Simulation summary

CdO [R3m], uniaxial strain ε = -1% along [0001]
functional: HSE06
computed smallest direct gap: 1.072 eV
energy relative to the unstrained cell: 0.355 meV/atom
uniaxial stress, positive in tension: -0.685 GPa
experimental value: CdO (Fm-3m): smallest direct gap 2.29 eV (polycrystal, optical, degenerate n-type, annealed at 1000 C, Burstein shifted, photocurrent spectroscopy)